DFT-PBEsol predicts that Sn substituting for Al at the (211) twin boundary in θ-CuAl2 (1.36 solute atoms per nm²) (remark: not checked against measurements; may include another fault beside the boundary) has a most-stable-site segregation energy, bulk CuAl2 same-site reference, negative when bound of -0.10 eV.